## Ba₂SnTe₂S₂ (P2₁/m, monoclinic), conduction-band electrons
HSE06+SOC results
maximum PF/τ at 300 K with a Seebeck coefficient of at least 100 μV/K in magnitude: 4.7 ×10¹⁰ W/(m K² s)
maximum PF/τ at 600 K with a Seebeck coefficient of at least 100 μV/K in magnitude: 16 ×10¹⁰ W/(m K² s)
maximum PF/τ at 900 K with a Seebeck coefficient of at least 100 μV/K in magnitude: 36 ×10¹⁰ W/(m K² s)

## RbY2CuS4 (Cmcm), electrons
HSE06+SOC results
largest ratio of power factor to scattering time at 300 K: 5.1 ×10¹⁰ W/(m K² s)
largest ratio of power factor to scattering time at 600 K: 15 ×10¹⁰ W/(m K² s)
largest ratio of power factor to scattering time at 900 K: 24 ×10¹⁰ W/(m K² s)